First-principles data

SrAu2O4 (space group I41/a)
functional: DFT-r2SCAN
magnitude of C_Q(Au): 150 MHz
highest Au NQR frequency: 79.7 MHz

WCo4Ni15 (space group P4/mmm)
functional: DFT-r2SCAN
asymmetry parameter of the electric field gradient at W: 0.00

Er (space group P63/mmc)
functional: B3LYP
remark: 4f moments left out
magnetization M: 0.60 Bohr magnetons per atom
measured: saturation moment per atom = 9 μB (observed saturation moment)

Bi₂AuO₅ (space group P4/ncc, #130)
functional: DFT-r2SCAN
magnitude of C_Q(Au): 16.7 MHz
highest Au NQR frequency: 8.36 MHz

RhIn5 (space group I4/mcm)
functional: DFT-r2SCAN
hull distance: 13 meV atom⁻¹

monolayer GeBi₂Te₄ stacked on monolayer GaS
functional: r²SCAN+rVV10 with HSE06 band edges
E_c(GeBi₂Te₄) - E_c(GaS): -1.262 eV

Ag₂RhV₂Se₆ (space group P1̄, #2)
functional: DFT-r2SCAN
n-type DOS effective mass: 2.0 mₑ
electron effective density of states (Nc) at 300 K: 7e+19 per cm³
energy offset of the next same-spin conduction band: 0.07 eV
separation between the spin-up and spin-down conduction band minima: 0.53 eV
m_h*: 0.75 mₑ
valence band DOS mass: 0.68 mₑ

SrAg₂Au (space group R3m, #160)
functional: DFT-r2SCAN
V_zz at the Au nucleus: 21.7 ×10²¹ V/m²
asymmetry parameter of the electric field gradient at Au: 0.00

Bi₂In₄S₉(001) with a NiAl(110) overlayer
functional: r²SCAN+rVV10 with HSE06 band edges
remark: this method failed a lab check: a barrier's change between two metals on one substrate
E_c − E_F at the interface: 0.30 eV

Mn₂N (dimanganese nitride) (space group Cmcm, #63)
functional: DFT-r2SCAN
G: 99.8 GPa
Young's modulus: 233 GPa
Poisson ratio (ν): 0.17
hydrostatic bulk modulus: 117 GPa
universal anisotropy index (5G_V/G_R + K_V/K_R − 6): 0.43

Li₃AgNp₂Se₆ (space group C2/m, #12)
functional: DFT-r2SCAN
volume per atom: 23.0 A^3/atom

B-Ta2O5 (space group C2/c), Pd on Ta's site
functional: r²SCAN with HSE06 band edges
no-phonon line energy for hole trapping by the defect in charge state -2: 2.76 eV
structural relaxation energy after a defect of charge -2 captures a hole: 0.94 eV
average vibrational quantum for hole capture by a center of charge -2: 73 meV
lower bound on the electron–phonon coupling strength (Huang–Rhys S) for hole capture at defect charge -2: 12.8
classical activation barrier to radiationless hole capture at a centre of charge -2: 0.89 eV
PL peak position for radiative hole capture by the -2 charge state: 1.82 eV

Y₂Fe₃Al (space group P6₃/mmc, #194)
functional: r²SCAN + spin-orbit coupling
magnetocrystalline anisotropy constant: 0.39 MJ/m³
magneto-crystalline anisotropy energy E_MCA: 0.084 meV per magnetic atom

Eu₄Ir (space group I4₁/amd, #141)
functional: DFT-r2SCAN
V_zz at the Ir nucleus: -16.4 ×10²¹ V/m²
asymmetry parameter of the electric field gradient at Ir: 0.00

CrMnRuSi (space group I4̄m2, #119)
functional: DFT-r2SCAN
Cr-3d N(E_F) per eV per Cr atom: 0.60
Mn-3d N(E_F) per eV per Mn atom: 0.31
Ru-4d N(E_F) per eV per Ru atom: 0.49
Si-3p N(E_F) per eV per Si atom: 0.17

Hg₂ZnS₃ (space group Cmc2₁, #36)
functional: DFT-r2SCAN
rms vibrational amplitude of mercury along a single axis at T = 298 K: 0.168 angstrom
rms vibrational amplitude of zinc along a single axis at T = 298 K: 0.120 angstrom
rms vibrational amplitude of sulfur along a single axis at T = 298 K: 0.118 angstrom